B3LYP-D4/C-PCM with 12 explicit outer waters gives [Si(C₆H₄O₂)(OH)₃]− in water (trigonal bipyramidal, singlet, ligand bound by 2 phenolic O; ligand, in any protonation state: catecholate) a mean bond length from Si to the ligand's phenolic O of 1.791 Å, a Si–O(H) bond length (avg.) of 1.693 angstrom, a number of solute–H···OH₂ hydrogen bonds to the outer waters of 3 and a number of HOH···solute hydrogen bonds from the outer waters of 7. B3LYP-D4/C-PCM with 12 explicit outer waters predicts that the [SiO₂(C₆H₅O)(OH)]²⁻ dianion in the aqueous phase (tetrahedral, singlet, ligand bound by 1 phenolic O; ligand, in any protonation state: phenolate) has a mean bond length from Si to the ligand's phenolic O of 1.696 Å, a Si–oxo bond length (avg.) of 1.601 angstrom, a Si–O(H) bond length (avg.) of 1.674 angstrom, a number of solute–H···OH₂ hydrogen bonds to the outer waters of 1 and a number of HOH···solute hydrogen bonds from the outer waters of 7. B3LYP-D4/C-PCM with 12 explicit outer waters gives [Si(C₆H₅O₃)(OH)₃] (solvent: water) (tetrahedral, singlet, ligand bound by 1 phenolic O; ligand, in any protonation state: maltolate) a mean bond length from Si to the ligand's phenolic O of 1.656 Å, a Si–O(H) bond length (avg.) of 1.629 angstrom, a number of solute–H···OH₂ hydrogen bonds to the outer waters of 3 and a number of HOH···solute hydrogen bonds from the outer waters of 5.